Simulation summary

1. NH₂/NH-terminated β-Si₃N₄(0001) (6.0 NH₂ nm⁻², 6.0 NH nm⁻²), band of the N-H stretch of hydrogen-bonded NH2 bonded to two Si (the lower in wavenumber of 2 such; one mode per cell) at the reacting site before the step N-MoCl4* + NH3 → N-MoCl3(NH2)* + HCl (earlier: MoCl5 binds at N-H and loses Cl as HCl; one surface proton had also moved), 1.5 nm² cell: rev-vdW-DF2 mean length of the bonds involved in the stretch 1.065 angstrom